Within transition-state theory on rev-vdW-DF2//r2SCAN+rVV10, the reaction TiCl4 → TiCl3* + Cl* on bare TiN(100) (1.16 nm² cell, gas at 10 Pa) (remark: this method missed its lab check on sticking probabilities; a structure isn't fully relaxed; the path was followed in a higher electronic state) is found to have an Ea(from adsorbed state, 250 °C) in the Arrhenius rate law of 1.22 eV, a log10 k_fwd (k_fwd in s⁻¹, adsorbed reactant) at 250 °C of 1.6, a log10 of the back-reaction rate constant in s⁻¹ at 250 °C of 10.8 and a log10(r_fwd / s⁻¹) per site at 250 °C, reverse reaction neglected of 1.6.

Within rev-vdW-DF2, the reaction CH3N(CH2)CH3* + O* → CH3N(CH)CH3* + OH* on Ru(0001) is found to have a r(C···H) of the scissile bond in the transition structure of 1.61 Å, a dTS(H-O), forming bond of 1.31 Å, a TS imaginary mode frequency with a frozen slab (absolute value) of 1563 1/cm, a net QTAIM charge on the adsorbate in the transition state of -0.93 e and an E_ZPE(TS) − E_ZPE(IS) of -0.15 eV.

The reaction BH3(g) + Cl* → BH2* + HCl(g) (exchange with a surface group; the two bonds swap partners) at a surface Si atom on (001)-oriented silicon with a chemisorbed chlorine adlayer (2×1 reconstruction) (slab area 2.36 nm² per cell) was studied in HSE06-D3(BJ)//r2SCAN+rVV10 (remark: its k-points omit Γ, so the gap may be too wide), where its calculated thin-slab band gap including surface states before the reaction equals 2.29 eV, its highest occupied level of the slab relative to the vacuum level before the reaction equals -6.68 eV, its pre-reaction slab LUMO (vs. vacuum) equals -4.40 eV, its calculated energy gap of the thin slab including surface states at the reaction's saddle point equals 2.26 eV, its calculated final-state band gap Eg of the thin slab (with surface states, without any gas-phase product) equals 2.29 eV and its top of the slab's occupied states referenced to vacuum after the step once any gaseous product has left equals -6.62 eV.

Within DFT-r2SCAN, the nitrogen-oxygen pair (N_C–Oᵢ) in 4H-silicon carbide (4H polytype, charge +1, Cs symmetry, local vibrational mode: the 2nd highest of 2, in a phonon gap) (remark: its lab check passed, but had no case like this) is found to have a harmonic ¹⁴N → ¹⁵N isotope shift for the defect N atom of -11.6 1/cm.

Within r2SCAN+rVV10//rev-vdW-DF2, the reaction Cu(cod)* → Cu* + cod* on Cu(111) (cod: 1,5-cyclooctadiene) (remark: this method puts whole depositions too far uphill) is found to have a reaction energy relative to isolated adsorbed species, without coadsorbate interactions of 0.98 eV.

Ti on the Sc sublattice at the Σ5 (310)[001] symmetric tilt GB of Cu3Au-type Al₃Sc (solute concentration at the boundary of 1 atom/1.06 nm²) was studied in RPBE (remark: not checked against measurements), where its solute segregation energy to the energetically preferred site from a substitutional site in bulk Al₃Sc (negative if bound) equals -0.23 eV.

Within LC-ωPBE-D3(BJ)/SMD//B3LYP-D4, the aqueous cleavage of the Si-N bond of SiF3-N(SiH3)2 (a cluster model of silicon nitride) by HF with acetic acid (3 further explicit waters, etchant at 1 mol/L, its parts already together, associative path) (remark: this method missed its lab check) is found to have a Gibbs free energy change for forming the third intermediate (adduct) from the isolated reactants at 25 °C of -32.6 kJ/mol, a G_rel of the 4th intermediate (adduct, 25 °C, separated reactants as reference) of -20.3 kJ/mol, a Gibbs free energy at 25 °C of the fifth transition structure (breaking Si–N bond) referenced to the infinitely separated reactants of -8.0 kJ/mol and a free energy of the product complex with respect to the isolated reactants at 25 °C of -34.7 kJ/mol.

Within r2SCAN+rVV10, initially clean NiSi(010) (Pnma setting, b the shortest axis) after adsorption of 10.6 Cl/nm² (1.13 nm^2 surface supercell) (remark: a rebuilt layer, which a real surface needn't reach; the starting surface has a lower form) is found to have a number of broken back bonds per cell of 13.

An O atom (bonded to 2 In and 1 Ga; 2.71 Å from the defect) at an O vacancy (charge +2; the missing O was bonded to 2 In and 1 Ga; nearest metals Ga at 2.2 Å, In at 2.5 Å, In at 2.6 Å, Ga at 3.1 Å and In at 3.4 Å) in amorphous multicomponent oxide with In, Ga and Zn cations in a mole ratio of 1:4:1 was studied in DFT-r2SCAN (remark: not checked against measurements; a learned potential made the glass; without the cell's charged background, about 0.2 eV higher per unit of positive charge; with the core hole its sign may differ), where its initial-state O 1s binding energy relative to the average for oxygen in the defect-free film equals 0.12 eV and its initial-state contribution to the O 1s binding energy shift, referenced to the same atom with no defect present equals 0.45 eV.

the reaction Mg(SiH₃)Cl(g) + e⁻ → Mg(SiH₃)(g) + Cl⁻(g) was studied in PBE0-D3(BJ)//ωB97X-D3(BJ) (remark: not checked against measurements), where its thermochemical threshold Eth(0 K) equals 1.19 eV.

Within ωB97M-V//ωB97X-D3(BJ), the gas-phase dissociation GaMe3(PMe3)⁺ → GaMe2(PMe3)⁺ + CH3 (remark: not checked against measurements) is found to have a D(0 K) of 0.39 eV.

Within B3LYP-D4/C-PCM with no outer waters, aqueous [MoO3(C3H2O4)(H2O)]²⁻ (distorted octahedral, singlet, ligand bound by 2 carboxyl O; ligand, in any protonation state: malonate) is found to have a Mo-O(carboxy) bond length of 2.200 Å, a shortest bond length from Mo to oxo of 1.737 Å, a longest bond length from Mo to oxo of 1.745 Å and a r(Mo–O_water) of 2.436 Å.

Sn on Hf's site in monoclinic HfO2 (space group P21/c) (net spin 1 μB at charge +1 and 0 μB at charge 0) was studied in DD-r2SCAN (remark: the host also self-traps holes; from an extrapolated curve; such barriers missed their lab check, and real ones can be far lower), where its classical activation energy for hole capture at charge 0, from the CC diagram equals 0.06 eV and its Marcus barrier for valence-band hole capture by the 0 charge state equals 0.07 eV.

Within r2SCAN+rVV10, a 6-atom Au cluster on the hydroxylated α-Al₂O₃(0001) surface (bridging OH density 15.3 nm⁻²) (lowest-energy flat-lying configuration) (remark: the flat form isn't level) is found to have a shortest Au-Au distance in the cluster of 2.60 Å, a closest contact with a surface O atom of 2.23 Å, a Q_Bader of the cluster of -0.08 e, a net spin magnetization of the cluster by Hirshfeld partitioning of 0.0 μ_B and a cluster adhesion energy referenced to the unrelaxed gas-phase cluster in its supported shape (positive means bound) of 2.07 eV.

Within PBEsol ΔSCF on HSE06 geometries, an O atom (bonded to 1 Ga at 1.86 Å and 2 Hf at 2.02 to 2.13 Å; 0.7 Å into the amorphous HfO2 from the interface) in a stack of amorphous HfO₂/amorphous InGaZnO₄ heterostructure (remark: atoms' shifts narrowly missed their lab check; one small model of the interface; the band offset between the layers probably has the wrong sign) is found to have an O 1s BE shift (reference: mean peak position inside the amorphous InGaZnO₄ film) of 0.32 eV, an initial-state O 1s core-level shift with respect to the average line position inside the a-InGaZnO₄ of 0.00 eV and a final-state (relaxation) component of the O 1s chemical shift referenced to the mean peak position inside the amorphous InGaZnO₄ of 0.32 eV.

Within optB88-vdW//rev-vdW-DF2, CNH on Al/Rh-terminated RhAl(110) (remark: the same calculation in rev-vdW-DF2 missed its lab check) is found to have a formation energy w.r.t. CH₄(g) + NH₃(g) + H₂(g) of 1.82 eV.

the reaction (CH3)3CN* → CH3C(CH2)(CH3)N* + H* on Mo(111) was studied in r2SCAN+rVV10//rev-vdW-DF2 (remark: the same calculation in rev-vdW-DF2 missed its lab check), where its reaction barrier measured from the adsorbed reactant equals 0.65 eV.

Within r2SCAN on HSE06 geometries, a nitrogen-for-oxygen substitution (N_O) in beta-gallium(III) oxide (space group C2/m) (charge 0, spin 1/2, on the O site with 3 Ga at a mean 1.87 Å, about Cs symmetry, nucleus: O with 3 Ga at 1.85 to 1.96 Å, 2.68 Å from the atom with the most spin) (remark: in a test radical the isotropic part was over 25% off the all-electron value) is found to have an isotropic part of the ¹⁷O hyperfine tensor of -22.8 MHz and a ¹⁷O dipolar hyperfine coupling T (A∥ = a_iso + 2T) of -10.4 MHz.

Al-substituted Ga₀.₇₅Sc₀.₂₅N in the layered hexagonal phase, kept flat, with Al at 8.33% cation-site occupancy (stress-free, Ga₃₂Sc₁₂Al₄N₄₈ SQS supercell, one configuration) was studied in r2SCAN+rVV10 (remark: not checked against measurements), where its energy difference from the wurtzite phase, E − E_wurtzite equals 253.9 meV per formula unit.

Within DFT-r2SCAN, a Ga atom (bonded to 4 O; 2.81 Å from the defect) at interstitial H (charge +1; as a hydroxyl; nearest metals In at 2.4 Å, In at 2.7 Å, Zn at 2.8 Å, Ga at 2.8 Å and In at 2.9 Å) in amorphous InGaZnO4 (remark: such values missed their lab check; a learned potential made the glass) is found to have a ⁷¹Ga quadrupolar coupling constant C_Q of 10.0 MHz and a quadrupolar asymmetry parameter ηQ of 0.82.

the vacancy left by a missing Lu atom in the Lu-terminated (100) surface of C15 Al₂Lu (lowest-energy termination, no surface reconstruction) was studied in r2SCAN + transition-state theory with r2SCAN vibrations (remark: this method missed its lab check on pure metals' adatoms; a lower path may exist; uses lower magnetic states in which it wasn't relaxed; this ideal face wouldn't be stable in equilibrium), where its log₁₀[D/(cm² s⁻¹)] of the defect itself at 300 °C in the faster of two perpendicular surface directions equals -20.8.

a freestanding (210) film of orthorhombic TiO₂ (brookite, space group Pbca) with a thickness of 3 cation layers (9.2 x 5.4 x 5.1 Å reference cell for hkl, uncovered surfaces) was studied in one-shot HSE06 on r2SCAN+rVV10 orbitals and geometries (remark: not checked against measurements), where its surface energy γ (mean of both faces) equals 0.73 J m⁻².

An In atom (with a share of the trapped electrons; neighbours O at 2.05, 2.18, 2.25, 2.29 and 2.35 Å; nearest metal In at 2.99 Å; 1.94 Å from the defect) at an O vacancy (charge 0; the missing O was bonded to 3 In and 1 Zn; nearest metals In at 1.9 Å, In at 2.2 Å, Zn at 2.3 Å, In at 2.3 Å and Zn at 3.2 Å) in amorphous In-Ga-Zn oxide (In:Ga:Zn = 4:2:3) was studied in DFT-r2SCAN (remark: such values missed their lab check, which had only other elements; a learned potential made the glass; it may ionize in a larger cell), where its C_Q(¹¹⁵In) equals -221 MHz and its quadrupolar asymmetry parameter ηQ equals 0.65.

Within r2SCAN+rVV10//rev-vdW-DF2, CH₃N(CH₃)CHC(a) → N(CH₃)₂(a) + CHC(a), NiAl(110), Al/Ni termination (remark: the same calculation in rev-vdW-DF2 missed its lab check) is found to have a reaction barrier measured from the adsorbed reactant of 1.23 eV.